Task: estimate the LAK on r2SCAN geometries result for an O atom (bonded to 1 In and 2 Zn; 3.60 Å from the defect) at an O vacancy (charge 0; the missing O was bonded to 1 Ga and 3 Zn; nearest metals Ga at 1.6 Å, Zn at 1.7 Å, Zn at 2.5 Å, Zn at 2.6 Å and Zn at 3.7 Å) in InGaZnO4 in a low-density amorphous state at 5.24 g/cm³ (remark: such values missed their lab check; a learned potential made the glass).
Answer: nuclear quadrupole coupling constant C_Q of ¹⁷O 3.50 MHz